Simulation summary

Rh incorporated on the Mo sublattice in scheelite-type MoBaO₄ [I4₁/a] (1-in-4 replacement) was studied in r2SCAN meta-GGA, where its substitutional energy equals 8.5 eV. I incorporated on the S sublattice in InS [Pnnm] (1-in-16 replacement) was studied in PET-OMat-S (machine-learned potential) (remark: doubtful: it relaxed to a cell whose proportions differ from the given one's by over 8%), where its substitutional energy equals 0.6 eV. Cl incorporated on the Se sublattice in Hg₃CdSe₄ [I4̄2m] (1-in-16 replacement) was studied in r2SCAN meta-GGA, where its substitutional energy equals -0.3 eV. Cd incorporated on the In sublattice in Ga₅InP₆ [R3] (1-in-4 replacement) was studied in DFT (PBEsol) (remark: doubtful), where its substitutional energy equals 0.9 eV. Within HSE06 hybrid DFT, Ba substituting for K in KNaCd2Sb2 [P-3m1] (1 in 4) is found to have a substitutional energy of -0.9 eV. Within BLYP, Ge incorporated on the In sublattice in InAuMg₂ [P4/mmm] (1-in-8 replacement) (remark: doubtful: it includes the strain energy of another functional's geometry) is found to have a substitutional energy of 0.2 eV. O substituting for N in Hf4ZnN2S [P-6m2] (1 in 8) was studied in r2SCAN meta-GGA, where its substitutional energy equals -0.6 eV. Ir substituting for Ta in M'-YTaO4 [P2/c] (1 in 4) was studied in DFT (PBEsol), where its substitutional energy equals 9.0 eV. Within vdW-DF-C09, Pb incorporated on the In sublattice (site 1 of 2) in Ga₂In₂SeTe₃ [P3m1] (1-in-8 replacement) (remark: doubtful: it includes the strain energy of another functional's geometry) is found to have a substitutional energy of 0.9 eV. Si substituting for Al (site 8 of 15) in Co4Al13 [Pnnm] (1 in 78) was studied in MACE-MPA-0 (machine-learned potential), where its substitutional energy equals 0.4 eV. Sb incorporated on the Sn sublattice in Sn₂Pd₃S₂ [I2₁3] (1-in-8 replacement) was studied in PET-OMat-S (machine-learned potential), where its substitutional energy equals 0.4 eV. Within HSE06 hybrid DFT, I incorporated on the Se sublattice (site 1 of 2) in Pb₇S₂Se₃Te₂ [P1̄] (1-in-6 replacement) is found to have a substitutional energy of 0.7 eV. Within r2SCAN+rVV10, Rb substituting for Cs in CsK2CoO2 [I4/mmm] (1 in 5) is found to have a substitutional energy of 0.2 eV. Within SevenNet-0 (machine-learned potential), N incorporated on the O sublattice (next to 3 Mg and 1 Zn) in ZnMgO₂ [Pmc2₁] (1-in-16 replacement) is found to have a substitutional energy of 5.1 eV. Within DFT (PBEsol), Ir substituting for Pt (site 4 of 4) in Pt9CuSn2 [P4/mmm] (1 in 18) is found to have a substitutional energy of 0.7 eV. Within r2SCAN meta-GGA, Fe incorporated on the Co sublattice in HfCo₂Si₂ [I4/mmm] (1-in-10 replacement) is found to have a substitutional energy of 0.5 eV.